Simulation summary

| formula | symmetry | case | method | remark | result |
|---|---|---|---|---|---|
| YInSc4N6 | Cmmm | - | PET-MAD-S 1.6 (machine-learned potential) | - | cell volume per atom 12 Å³ per atom |
| LaScTaNbO8 | I-4 | - | r2SCAN | - | formation enthalpy -3.4 eV/atom |
| ordered IrSi0.25Ge0.75 | R3 | neutral germanium antisite on the silicon site, simulation box of 32 atoms | PBEsol | - | D(E) averaged from about 0.4 eV below to about 0.4 eV above E_F 0.213 states/eV per atom |
| AuGaAl (110) | F-43m | film 6.5 angstroms in thickness | PET-OMat-S (machine-learned potential) | - | surface energy γ 0.8 J/m2 |
| GeSiO4 | C2 | (001) surface, 19.0 Å film | PBEsol | - | calculated lowest direct band-gap energy E_dir 3.050 eV |
| SrGa2Al2 | Imm2 | (010) surface, 8.9 Å film | PBE | - | D(E) averaged from about 0.2 eV below to about 0.2 eV above E_F 0.443 states/eV per atom |
| HfP | Fm-3m | (001) surface, 7.9 Å film | PBEsol | - | E_vac − E_F 3.8 eV |
| SnBiSbS4 | - | neutral Sb vacancy in a sheet, 28-atom cell, from the pure elements | PBEsol | doubtful | defect formation enthalpy ΔH_f 1.8 eV |